DFT results

1. gaseous GaCl(NEtMe), name: chloro(ethylmethylamido)gallium: ωB97M-V//ωB97X-D3(BJ) (remark: not checked against measurements) vertical ionization energy 8.26 eV, vertical electron affinity 1.62 eV, adiabatic electron affinity 2.40 eV, anion vertical detachment energy 2.97 eV
2. methylated a-SiO₂ representing SiOCH, with surface densities of 2.8 nm⁻² for Si-CH₃ and 1.4 nm⁻² for OH, triethylaluminium adsorbed on a full inhibitor layer of (dimethylamino)trimethylsilane (bound by SiMe3(NMe2) + H* → SiC3H9* + C2H7N; 0.7 per nm²), 1.45 nm² supercell, gas pressure 10 Pa: transition-state theory on ωB97M-V//r2SCAN+rVV10 (remark: not checked against measurements; one patch of a glass that a learned potential made; the slab may have a lower form; with estimated vibrations) log10 of the equilibrium fractional coverage by the intact molecule, ignoring reactions (250 °C) -6.9
3. MFM capacitor at 0 V (ferroelectric: tetragonal P4mm PbTiO₃ (001), both electrodes: Pt (001)), 17 cation planes thick, ending in PbO, fcc Pt strained to fit the film, abrupt single-domain model, with Ca in place of all the outermost cations at its top interface, polarized toward the top interface, planes counted from the interface that the polarization points away from: r2SCAN+rVV10 (remark: not checked against measurements) mean cation Bader charge in cation plane 13 1.44 e, mean cation Bader charge in cation plane 14 2.31 e, mean cation Bader charge in cation plane 15 1.43 e, mean cation Bader charge in cation plane 16 2.26 e, mean cation Bader charge in cation plane 17 1.57 e
4. bare m-HfO₂(1̄11) surface, ordered monolayer of the alcohol C4H10O (R-OH → RO* + H*, R = butyl, H* on a surface anion), 2-molecule cell, 4.58 molecules/nm²: rev-vdW-DF2 (remark: this kind of calculation missed its lab check; such tilts were far too large; protons moved, so the layer isn't quite the equation's product) mean tilt of the tails from the surface normal 35 degrees
5. tetragonal (P42/nmc) Hf0.5Zr0.5O2 with Mg on 6.25% of the cation sites and compensating vacancies on 3.12% of the O sites, clamped to the polar phase's (001) plane at -2% biaxial strain, in its own lowest orientation, one quasi-random Hf15Zr15Mg2O62 cell: DFT-LDA (remark: not checked against measurements) shortest edge of the pseudocubic cell 4.902 Å, middle edge of the pseudocubic cell 5.063 Å, longest edge of the pseudocubic cell 5.106 Å
6. second transition state in the aqueous cleavage of the Si-Si bond of Si(SiH3)F2-SiH3 (a cluster model of silicon) by H3PO4, 3 further explicit waters, etchant at 1 mol/L, associative path; at this point: Si-Si breaks and 2 H transfers: B3LYP-D4/C-PCM Si-Si distance (bond to the leaving group) 3.030 Å, magnitude of the imaginary frequency 127 cm-1
7. bare Cu(111) surface, ordered monolayer of the carboxylic acid C13H23F3O2 (R-COOH → RCOO* + ½ H2, R = 12,12,12-trifluorododecyl): rev-vdW-DF2 (remark: not checked against measurements; a small difference, which magnifies errors) reaction energy per added molecule (on going from 3.04 to 3.64 per nm², negative if favourable) -1.5 eV, reaction energy per added molecule (on going from 3.64 to 4.55 per nm², negative if favourable) -1.8 eV
8. formation of the Se(NCO)⁻ product ion from gas-phase Se(NCO)₂⁻ by NCO loss: ωB97M-V//ωB97X-D3(BJ) (remark: not checked against measurements) dissociation energy at 0 K 2.11 eV